Simulation summary

Formula & Symmetry & Theory & Formation energy [eV atom⁻¹] \\
\hline
In$_2$Pd$_2$Y & P2$_1$/m & r²SCAN & -0.7 \\
K2MgVBr6 & P21/c & r²SCAN+U+rVV10 & -1.6 \\
Ca3Au3Zn & C2/m & r²SCAN & -0.7 \\
Ca2Ir2ZnGa3 & Cm & r²SCAN & -0.6 \\